Q: What does DFT (r2SCAN) give for Cu2RhMn (space group P4/mmm)?
A: The EFG tensor eigenvalue Vzz for Cu is 4.19 ×10²¹ V/m², the quadrupole asymmetry parameter for copper is 0.08, the modulus of the copper nuclear quadrupole coupling e²Qq/h is 22.3 MHz and the maximum copper nuclear quadrupole resonance (NQR) frequency is 11.2 MHz.